## α-gallium mononitride, B-on-Ga substitution adjacent to a Mn-on-Ga substitution, charge 0, spin 2, about C1 symmetry, nucleus: Ga with 4 N at 1.94 to 1.96 Å, 3.24 Å from the atom with the most spin
DFT-HSE06 results
quadrupole coupling eQVzz/h of ⁶⁹Ga: 3.14 MHz
field-gradient asymmetry η: 0.30
net spin on the atom (in its Voronoi cell): 0.010 electrons
net s spin on the atom (in its PAW sphere): 0.003 electrons
net p spin on the atom (in its PAW sphere): 0.007 electrons
net d spin on the atom (in its PAW sphere): 0.001 electrons